Formula & Space group & Theory & Calculated energy band gap [eV] \\
\hline
Ba2Mg3O5 & #12 & r²SCAN & 3.9 \\
bismuth zinc titanate (Bi2ZnTiO6) & #8 & G0W0 with spin-orbit coupling & 2.8 \\